Simulation summary

formula	symmetry	theory	result
ScIn₄F₇	F-43m	r²SCAN+U	density 3.76 g/cm³
Cs3LaF6	C2/m	r2SCAN	density 4.23 g/cm³; energy above competing phases 30 meV/atom; cohesive energy 4.64 eV/atom